Simulation summary

Compound & Symmetry & Method & Remark & ΔE_mix vs. Cm Sn3Si3C4Ge2 and Cm Pb3Si3C4Ge2 [meV atom⁻¹] \\
\hline
Sn2PbSi3C4Ge2 & P1 & DFT (r2SCAN) & doubtful: the cell and its end members may not have kept one structure & 38.28 \\